bismuth chromium oxide BiCrO4 (Fddd, #70) / r2SCAN meta-GGA / Curie point 170 K / TMF 220 K / θCW 220 K / energy span of the magnon dispersion 174 meV / spin-wave stiffness coefficient 476 meV Å² / exchange constant A 2.2 pJ/m
barium manganese iron oxide BaMn3Fe3O11 (Cmcm, #63) / r2SCAN meta-GGA / Curie point 472 K / TMF 816 K / θCW -804 K / energy span of the magnon dispersion 109 meV / spin-wave stiffness coefficient 616 meV Å² / exchange constant A 6.4 pJ/m
TiVRhIn intermetallic (F-43m, #216) / r2SCAN meta-GGA / Curie point 530 K / TMF 710 K / θCW 710 K / spin-wave stiffness coefficient 351 meV Å² / exchange constant A 6.6 pJ/m
TiRhPdSn intermetallic (I-4m2, #119) / r2SCAN meta-GGA / Curie point 111 K / TMF 117 K / θCW 117 K / energy span of the magnon dispersion 81 meV